First-principles data

Calculations on an O atom (neighbours Ga at 2.03 Å (which has 5 O), In at 2.08 Å (5 O), In at 2.11 Å (6 O), Ga at 2.12 Å (6 O)) in amorphous In-Ga oxide (In:Ga = 1:2) (defect-free, quenched sample 2) with r2SCAN (remark: not checked against measurements; a learned potential made the glass) yield an initial-state ΔBE(O 1s) vs. the O mean in the defect-free film of -0.45 eV. Calculations on the gas-phase reaction Sc(dmae)3 → Sc(dmae)2 + dmae (dmae: 2-dimethylaminoethoxo) with ωB97M-V//PBE0-D3(BJ) (remark: not checked against measurements; the functionals disagree widely) yield a BDE at 298 K of 538.6 kJ/mol, a Gibbs free energy of reaction at 298 K and 1 bar of 469 kJ/mol, a Gibbs free energy of reaction at 500 K and 1 bar of 422 kJ/mol and a Gibbs free energy of reaction at 700 K and 1 bar of 375 kJ/mol. Calculations on Co on Si's site in diamond cubic Si in Fd-3m (charge -1, spin 1, about Cs symmetry, nucleus: Si with 4 Si at 2.35 to 2.36 Å, 5.93 Å from the atom with the most spin, mean of 4 alike) with PBEsol on HSE06 geometries yield a net spin within the atom's Voronoi cell of 0.021 electrons. With HSE06 on r2SCAN+rVV10 geometries, we obtain for P21/c Hf0.5Zr0.5O2 with 12.5% of the cations replaced by Te (zero pressure, one Hf14Zr14Te4O64 SQS) (remark: not checked against measurements) an E_HOMO − E_HOMO(polar Pca2_1 phase), anion-aligned of 0.09 eV and a ΔE_C relative to the polar Pca21 phase (aligned at the anions) of -0.12 eV. With r2SCAN, we obtain for the hcp Ru(0001) / Ir2Si-terminated MnP-type IrSi(101) junction (bottom-to-top order, commensurate at 12:3 surface unit cells, ≤2.1% strain, close-packed directions aligned) (remark: an idealized interface) an interlayer spacing between the lower Ru and the upper IrSi of 2.38 Å, a minimum Ru–Si distance across the lower Ru/upper IrSi interface of 2.45 Å and a minimum Ru–Ir distance across the lower Ru/upper IrSi interface of 2.48 Å. With optB88-vdW on rev-vdW-DF2 geometries, we obtain for an ordered monolayer of the thiol C2H6S (R-SH → RS* + ½ H2, R = ethyl) on bare (100)-oriented copper surface (packing density 3.94 molecules/nm², 1 per supercell) (remark: this kind of calculation missed its lab check; without the metal adatoms that real thiolates bind; such changes were mostly too negative; noisy by about 0.05 eV) an overlayer-induced change in work function ΔW of -1.77 eV. Calculations on CH2F2 adsorbed on hydroxylated monoclinic HfO2(-111), with 2.3 terminal OH and 2.3 bridging OH per nm² (coverage 0.76 per nm², intact) with r2SCAN+rVV10 yield a slab deformation energy of 0.06 eV, an adsorbate preparation energy of 0.04 eV, an adsorbate-surface interaction energy relative to the deformed fragments of -0.87 eV, a change in nonlocal dispersion energy on adsorption of -0.21 eV, a change in zero-point vibrational energy on adsorption of 0.04 eV and a highest harmonic vibrational frequency of the adsorbate of 3180 1/cm. Calculations on the reaction Sc-O + H2O → Sc-OH + H-O of one molecule with one Sc-O bond in amorphous Sc2O3 (mean over 2 typical bonds) with rev-vdW-DF2 on r2SCAN+rVV10 geometries (remark: barely checked against measurements; a learned potential made the glass; probably about 0.2 eV too low, to judge by coupled cluster on molecules; the search is unsure in glasses with a metal; many such bonds gave no path; the molecule may have easier ways to react; at some sites the attacked bond doesn't fully break; at some sites a higher saddle may lie on the way) yield a ΔE‡ (relative to the separated gas molecule and glass) of 1.79 eV. With HSE06 on r2SCAN geometries, we obtain for an In atom (neighbours O at 2.08, 2.10, 2.11 and 2.38 Å; nearest metal Ga at 3.04 Å; 1.92 Å from the defect) at an O vacancy (charge +1; the missing O was bonded to 1 In and 1 Ga; nearest metals Ga at 1.9 Å, In at 1.9 Å, In at 3.2 Å, Zn at 3.5 Å and Zn at 3.9 Å) in reduced-density amorphous InGaZnO4 (ρ = 4.75 g cm⁻³) (remark: not checked against measurements; a learned potential made the glass; this method's Ga and In couplings were 30 to 70% too small in two measured radicals; the isotropic part lacks core polarization; this form is never the stable one in HSE06) a Fermi contact term for ¹¹⁵In of 1646 MHz, a smallest-magnitude principal value of the ¹¹⁵In hyperfine tensor of 1567 MHz, a middle eigenvalue of the In-115 hyperfine matrix (ordered by magnitude) of 1571 MHz and an A_max(¹¹⁵In) (hyperfine principal value of largest magnitude) of 1801 MHz. With r2SCAN ΔSCF on r2SCAN+rVV10 geometries, we obtain for a C atom (in C4H10Al; bonded to 2 H, C and Al; C-C 1.54 Å, C-Al 1.97 Å) of the adsorbed product of the step O-H* + AlEt3 → O-AlEt2* + C2H6 on α-cristobalite SiO2(101) slab with single (Q3) silanols at a coverage of 4.9 nm⁻² (at a coverage of 0.61/nm²) (remark: not checked against measurements; the product may have lower forms) a C 1s binding energy shift relative to C bonded to 2 H, C and Al in gas-phase triethylaluminum of -0.41 eV, an initial-state part of the C 1s shift (relative to C bonded to 2 H, C and Al in gaseous AlEt3) of 0.16 eV and a final-state (screening) part of the C 1s shift (relative to C bonded to 2 H, C and Al in gaseous AlEt3) of -0.57 eV. With HSE06-D3(BJ)//r2SCAN+rVV10, we obtain for the reaction O-Hf(NMe2)3* + H2O → O-Hf(NMe2)2(OH)* + HNMe2 (co-reactant's ligand exchange; following O-H* + Hf(NMe2)4 → O-Hf(NMe2)3* + HNMe2; the grafted Hf is bonded to one O and two OH of the surface) on hydroxylated (0001) surface of hexagonal La2O3 with 10.0 OH groups per nm² (slab model with a 1.20 nm² lateral cell) (remark: not checked against measurements) an E_ads before reaction (negative = bound) of -0.88 eV, an energy of reaction between isolated reactants and isolated products of -0.63 eV, a reaction energy ΔE, separated reactants → adsorbed products (before desorption) of -0.66 eV and an energy required to desorb the gaseous product of 0.03 eV. Calculations on a Cl atom (bonded to 3 Mo of the surface) of reacted Si(nPr)Cl3 (split into C3H7Cl2Si (on O) and Cl (on Mo)) on Mo(110), with half a layer of O in threefold hollows (2×1) (coverage 0.89 per nm²) with RPBE ΔSCF on r2SCAN+rVV10 geometries (remark: its lab check passed, but had no case like this; other products may be lower) yield a Cl 2p3/2 BE (vs. E_F, one-point calibration to experiment) of 199.14 eV. With B3LYP-D4/C-PCM, we obtain for the first transition state in the aqueous cleavage of the Si-C bond of Si(CH2SiH3)2(OH)-CH2SiH3 (a cluster model of SiC or SiCO) by F⁻ (3 further explicit waters, etchant at 1 mol/L, associative path; at this point: Si-F forms) a length of the Si–C bond to the leaving group of 1.880 Å, a modulus of the imaginary frequency ω_i of 91 1/cm, a forming Si–F bond distance of 2.225 Å and a ∠(forming bond, bond to LG) of 83 degrees. Calculations on the second intermediate in the aqueous cleavage of the Si-O bond of SiF3-OSi(CH3)3 (a cluster model of a silylated oxide or low-k film) by HF with H3O⁺ (3 further explicit waters, etchant at 1 mol/L, its parts already together, associative path; at this point: adduct) with ωB97M-V/SMD//B3LYP-D4 yield a Wiberg index of the scissile Si–O bond to the leaving group of 0.46, an intrinsic atomic orbital partial charge on the central silicon atom of 2.08 e and a partial charge on the leaving oxygen from intrinsic atomic orbital analysis of -0.82 e. With binary-encounter-Bethe (BEB) theory on Hartree-Fock orbitals with an ωB97M-V threshold, we obtain for gaseous TiCpF2 (name: (cyclopentadienyl)difluorotitanium) (remark: not checked against measurements; Hartree-Fock's electronic state may differ from DFT's) a ⟨σ_ion v⟩ for Maxwellian electrons at kT_e = 2 eV of 5.8e-16 m³/s, a ⟨σ_ion v⟩ for Maxwellian electrons at kT_e = 3 eV of 3.5e-15 m³/s, a ⟨σ_ion v⟩ for Maxwellian electrons at kT_e = 5 eV of 1.9e-14 m³/s and a ⟨σ_ion v⟩ for Maxwellian electrons at kT_e = 10 eV of 9.6e-14 m³/s. With HSE06, we obtain for Ru incorporated on the Ga sublattice (Ru_Ga) in CuAu-I ordered In0.5Ga0.5As (ordered phase of the alloy, minimum-energy defect configuration at each q) (remark: a charge isn't stable at this strain; not checked against measurements) a thermodynamic transition level ε(+1/0) relative to the valence band maximum at a hydrostatic volumetric strain of +1.5% of 0.525 eV and a thermodynamic transition level ε(+1/0) relative to the valence band maximum under +2% biaxial strain in the (001) plane of 0.488 eV. With scalar-relativistic r2SCAN, we obtain for a two-atom system of uncharged Y and Pb in free space (spin treatment: unrestricted, state: lowest found) a net number of unpaired electrons at 0.35 Å of 1, a net number of unpaired electrons at 0.4 Å of 3, a net number of unpaired electrons at 0.45 Å of 7, a net number of unpaired electrons at 0.6 Å of 3, a net number of unpaired electrons at 0.7 Å of 1 and a net number of unpaired electrons at 0.8 Å of 1. Calculations on gaseous AlCl2(NH2) (name: amidodichloroaluminium) with ωB97M-V//ωB97X-D3(BJ) yield a proportion of Al 3s character in the extra electron's orbital in the optimised anion structure of 35 %, a proportion of Al 3p character in the extra electron's orbital in the optimised anion structure of 30 %, a proportion of Cl 3p character in the extra electron's orbital in the optimised anion structure of 15 %, a fraction of the relaxed anion's excess-electron orbital outside the occupied free-atom shells of 11 % and a root-mean-square orbital radius r_rms of the excess electron (relaxed anion) of 2.1 Å. With PBEsol, we obtain for rutile TiO2 ((100) film strained 25% of the way to the lattice of RuO2, space group Pnn2, the ideal rutile cell's axes, single domain at 0 K and fixed strain) (remark: the same calculation in r2SCAN+rVV10 missed its lab check; functionals disagree on whether it's polar; the cell is polar, so this may be a frozen ferroelectric's response; undoped rutile TiO2 comes out much too soft) a mean static relative permittivity of 354, a static ε_r perpendicular to the film surface of 317, a static dielectric constant ε_0 in the a direction of 317, a static κ along the b axis of 287 and a static permittivity ε_c of 457. Calculations on the dissociation of adsorbed Ru(CO)4 into adsorbed Ru(CO)3 and CO on the Al-terminated RuAl(100) surface with r2SCAN+rVV10//rev-vdW-DF2 (remark: this method puts whole depositions too far uphill) yield a reaction energy relative to isolated adsorbed species, without coadsorbate interactions of -0.74 eV. Calculations on the gas-phase dissociative ionization e⁻ + MoCl5(NHMe) → MoCl5 + NHMe⁺ (rearranged) + 2 e⁻ with B2GP-PLYP-D3(BJ)//ωB97X-D3(BJ) (remark: not checked against measurements) yield a reaction threshold energy from thermochemistry at 0 K of 7.86 eV. Calculations on a two-atom system of uncharged Cr and Kr in free space (zero of energy at infinitely separated atoms, lowest electronic state obtained) with scalar-relativistic Hartree-Fock (remark: not checked against measurements) yield an E_int at R = 0.25 Å of 9084.4 eV, an E_int at R = 0.3 Å of 5970.5 eV, an E_int at R = 0.35 Å of 4101.1 eV, an E_int at R = 0.4 Å of 2792.9 eV, an E_int at R = 0.45 Å of 1968.9 eV and an E_int at R = 0.5 Å of 1437.9 eV. Calculations on the Zr3Al(100) surface Al vacancy (L12, Al/Zr-terminated) (lowest-energy surface reconstruction found within the (1×1) cell) with r2SCAN (remark: not checked against measurements; uses lower magnetic states in which it wasn't relaxed) yield a ν* (Vineyard) of 420 THz and a TS imaginary frequency (magnitude) of 1.5 THz. With ωB97M-V//PBE0-D3(BJ), we obtain for the gas-phase reaction AlCl2(NEt2) → AlCl2 + NEt2 (remark: not checked against measurements) a BDE at 298 K of 389.3 kJ/mol, a Gibbs free energy of reaction at 298 K and 1 bar of 333 kJ/mol, a Gibbs free energy of reaction at 500 K and 1 bar of 294 kJ/mol and a Gibbs free energy of reaction at 700 K and 1 bar of 254 kJ/mol.